Formula  Symmetry  System  Method  Remark  Result
amorphous In-Ga-Zn-O (In:Ga:Zn = 1:3:6)  -  Zn atom (bonded to 4 O; 2.69 Å from the defect) at an O vacancy holding two H (charge +2; as one H on metal and a hydroxyl; the missing O was bonded to 1 In, 1 Ga and 2 Zn; nearest metals Ga at 1.9 Å, Zn at 2.0 Å, Zn at 2.2 Å, In at 3.1 Å and Ga at 3.5 Å)  r²SCAN  not checked against measurements; a learned potential made the glass; without the cell's charged background, about 0.2 eV higher per unit of positive charge; with the core hole its sign may differ  initial-state Zn 1s binding-energy shift (relative to its element's mean in the defect-free film) -0.72 eV; initial-state Zn 1s binding-energy shift (relative to the same atom without the defect) 0.19 eV
cubic Ge  No. 227  shear displacement of 1/2[1-10] across the (111) slip plane, in the shuffle set, under 3% tensile strain along the plane's normal, counting the work against that constant stress  LDA on r2SCAN geometries  not checked against measurements  unstable stacking fault energy (also relaxed sideways) 1120 mJ/m²
orthorhombic NiLu  No. 62  r2SCAN structure, axes b < c < a  HSE06 + Boltzmann transport with a constant mean free path  not checked against measurements  transverse orbital magnetoresistance Δρ/ρ (averaged over three axes, with field times mean free path at 100 T nm) 0.96 %; transverse orbital magnetoresistance Δρ/ρ (averaged over three axes, with field times mean free path at 1000 T nm) 31 %; longitudinal orbital magnetoresistance Δρ/ρ (averaged over three axes, with field times mean free path at 100 T nm) 0.64 %; longitudinal orbital magnetoresistance Δρ/ρ (averaged over three axes, with field times mean free path at 1000 T nm) 18 %
cubic GaAs  No. 216  Tl_Ga at the (111) extrinsic stacking fault, charge 0, relative to its site in the bulk  PBEsol on rescaled r2SCAN geometries (VASP)  not checked against measurements  site energy (1.2 Å from the fault's middle towards the anion face, in cubic stacking) 0.004 eV; site energy (2.0 Å from the fault's middle towards the cation face, in hexagonal stacking) -0.028 eV
Mg-substituted ZnO in the rocksalt structure (Mg cation-site fraction 33.3%)  -  stress-free, one quasi-random Zn32Mg16O48 cell  r2SCAN+rVV10  -  volume per cation site 18.99 Å³
8-formula-unit CaTiO3 perovskite supercell with 1 Y substituted for Ca and 1 Al for Ti  -  one quasi-random cell, stress-free, space group P1  GGA-PBEsol  not checked against measurements  lowest zone-center optical phonon (40-atom cell, no LO-TO splitting) 75 cm-1; highest zone-center optical phonon (40-atom cell, no LO-TO splitting) 794 cm-1
a-SiOCN (11 at.% H, Si40O40N18C10H14 supercell)  -  reaction Si-N + HCl → Si-Cl + H-N of one molecule with one Si-N bond, at one 1.74 Å bond picked as typical, with the attacked Si bonded to 3 O and 1 N, and the leaving N to 1 H and 2 Si at angles of 107° and 139° to the bond  r2SCAN+rVV10  barely checked against measurements; the glass is a bond-switching model; probably about 0.2 eV too low, to judge by coupled cluster on molecules; the attacked bond doesn't fully break  transition-state energy (relative to the free gas and the empty glass) 1.43 eV; activation barrier (from the molecule's lowest state beside the bond) 1.94 eV
gaseous Ge(NHMe)4  -  name: tetrakis(methylamino)germane  binary-encounter-Bethe (BEB) theory on Hartree-Fock orbitals with an ωB97M-V threshold  not checked against measurements  electron-impact ionization rate coefficient (Maxwellian electrons, kT = 2 eV) 8.4e-16 m³/s; electron-impact ionization rate coefficient (Maxwellian electrons, kT = 3 eV) 5.6e-15 m³/s; electron-impact ionization rate coefficient (Maxwellian electrons, kT = 5 eV) 3.2e-14 m³/s; electron-impact ionization rate coefficient (Maxwellian electrons, kT = 10 eV) 1.6e-13 m³/s
La-substituted BaTiO3 perovskite (2 La replacing Ba, 1 Ba vacancy, 8-f.u. cell)  -  lowest arrangement found, stress-free, space group Cm  r2SCAN+rVV10  not checked against measurements  largest displacement of O from its ideal site 0.18 Å
amorphous InGaZnO4  -  Zn atom (bonded to 4 O; to 5 O without the defect; 2.77 Å from the defect) at an O vacancy holding two H (charge +2; as one H on metal and a hydroxyl; the missing O was bonded to 3 In and 1 Ga; nearest metals In at 2.1 Å, In at 2.2 Å, Ga at 2.3 Å, In at 2.4 Å and Ga at 3.4 Å)  LAK on r2SCAN geometries  such values missed their lab check; a learned potential made the glass  quadrupole coupling C_Q of ⁶⁷Zn -18.1 MHz
tetragonal Cu2SrSb2  No. 129  r2SCAN structure  HSE06 + Boltzmann transport with a constant mean free path  not checked against measurements  transverse orbital magnetoresistance Δρ/ρ (averaged over three axes, with field times mean free path at 100 T nm) 3.6 %; transverse orbital magnetoresistance Δρ/ρ (averaged over three axes, with field times mean free path at 1000 T nm) 120 %; longitudinal orbital magnetoresistance Δρ/ρ (averaged over three axes, with field times mean free path at 100 T nm) 0.56 %; longitudinal orbital magnetoresistance Δρ/ρ (averaged over three axes, with field times mean free path at 1000 T nm) 8.9 %
amorphous Al2O3 surface bearing 7.2 OH groups per nm²  -  reaction OH* + CF3C2H4SH → C3H4F3S* + H2O, 1.11 nm² cell  ωB97M-V//r2SCAN+rVV10  r2SCAN+rVV10 missed its lab check on barriers; a lower path may exist; one patch of a glass that a learned potential made; the slab has a lower form  activation barrier (from the adsorbed state) 0.97 eV; transition-state energy (relative to the separated reactants) -0.05 eV
stepped 4H-SiC(000-1) surface with bilayer steps, H-terminated except at the reaction site  -  reaction F* + H* → HF(g) (recombinative desorption) at two neighbouring atoms of a step's edge (Si-F and Si-H), 2.62 nm² cell  RPBE//r2SCAN+rVV10  not checked against measurements; a structure isn't fully relaxed; its electronic state is in doubt  reaction energy (to the separated products) 4.00 eV
gaseous As(CF3)3  -  name: tris(trifluoromethyl)arsine  ωB97X-D3(BJ)  -  Hirshfeld charge on the As atom 0.21 e; Hirshfeld charge on each trifluoromethyl ligand -0.07 e
rearranged fluorinated wurtzite ZnO(10-10) with surface F, after HF adsorption to a coverage of 4.5 nm⁻²  -  removal of one surface atom as ZnF2(g), 1.34 nm² cell  RPBE//r2SCAN+rVV10  not checked against measurements; a rebuilt layer, which a real surface needn't reach; an upper bound  removal energy (at the easiest site found, with any ligands taken from the surface) 0.43 eV
Ga_Si defect 0.6 Å beneath the Co/Si-terminated (100) surface of CoSi  -  -  RPBE on rescaled rev-vdW-DF2 geometries  the same calculation in rev-vdW-DF2 missed its lab check on pure metals; the clean slab may be magnetic  substitution energy (Ga taken from gaseous GaH3 minus 3/2 H2, Si returned to solid Si) -0.65 eV